Task: estimate the MACE-MPA-0 (machine-learned potential) result for Ni₅PtRh₂ [I4/mmm] (remark: doubtful: the cell and its end members may not have kept one structure).
Answer: energy relative to the composition-weighted average of Ni₃Rh and Pt₃Rh in their Pm-3m forms -14.80 meV per atom